We ran DFT-r2SCAN on Rh4LuLi3 [No. 65] and found that its formation enthalpy is -0.21 eV per atom. We ran DFT-r2SCAN on Lu4CaON4 [No. 129] and found that its formation enthalpy is -2.29 eV per atom. When KCaF3 [Pnma] is calculated with DFT-r2SCAN, the formation enthalpy is -3.72 eV per atom. When BaY2PdO5 [P4/mbm] is calculated with DFT-PBE, the formation enthalpy is -2.67 eV per atom. We ran r²SCAN+D4 on ZrH2Si2O5 [C2] and found that its formation enthalpy is -2.35 eV per atom. We ran r²SCAN+rVV10 on double perovskite cesium sodium scandium chloride [No. 225] and found that its formation enthalpy is -2.48 eV per atom. We ran DFT-PBE on BeB2O3F2 [R3] and found that its formation enthalpy is -2.62 eV per atom. We ran DFT-r2SCAN on Al2MoNbTi4 [No. 139] and found that its formation enthalpy is -0.29 eV per atom.